{"formula": "AuAgCl6", "sg": "R-3", "case": "-1% biaxial strain in the (0001) plane", "xc": "r2SCAN", "energy relative to the unstrained cell [meV/atom]": 0.339, "mean in-plane stress, positive in tension [GPa]": -0.230}
{"formula": "Mg5ZnO6", "sg": "P4/mmm", "case": "+1% biaxial strain in the (001) plane", "xc": "rigid-ion Morse (force field)", "energy relative to the unstrained cell [meV/atom]": 1.843, "mean in-plane stress, positive in tension [GPa]": 3.044}
{"formula": "CV2", "sg": "P-3m1", "case": "+1.2% uniaxial strain along [11-20]", "xc": "PBEsol", "remark": "doubtful: a reported test of magnetic order or of stability may not show what is said of it", "energy relative to the unstrained cell [meV/atom]": -2.261}
{"formula": "TaPt2", "sg": "Immm", "case": "+1.2% shear strain between [100] and [010]", "xc": "PET-MAD-S 1.6 (machine-learned potential)", "energy relative to the unstrained cell [meV/atom]": 0.971, "shear stress [GPa]": 1.604}